Calculated properties

With PET-OMat-S (machine-learned potential), we obtain for Y3Hg2Ga in P4/mmm a heat of formation of -0.55 eV atom⁻¹.

With DFT (PBEsol), we obtain for beta-strontium bromide an ω_max(Γ) of the simulation cell of 113.2 cm⁻¹.